Calculated properties

compound & case & theory & result \\
\hline
β-Si$_3$N$_4$ & - & DFT (r2SCAN) & radial distance R of the 4 nearest N atoms from Si 1.73 angstrom; radial force constant k$_r$ between Si and each of its 4 nearest N neighbours 15.8 eV/Å² \\
GaN & point defect $\mathrm{Si_{i}}$, charge +4 & DFT (r2SCAN) & d(Si–N) to the closest N atom 1.72 angstrom; bond-stretching force constant k between Si and its nearest N neighbor 17.9 eV/Å²; silicon–nitrogen separation for the 2nd to 3rd closest neighbouring nitrogen atoms 1.78 angstrom; bond-stretching force constant between silicon and each of its 2nd to 3rd closest nitrogen atoms 11.4 eV/Å²; interatomic distance r(Si–N) to the 4th closest N atom 1.80 angstrom; Si–N stretching force constant for the 4th nearest N atom 9.7 eV/Å² \\
AlN & point defect $\mathrm{Si_{Al}}$, charge +1 & DFT (PBEsol) & radial distance R of the 4 nearest N atoms from Si 1.78 angstrom; radial force constant k$_r$ between Si and each of its 4 nearest N neighbours 11.4 eV/Å² \\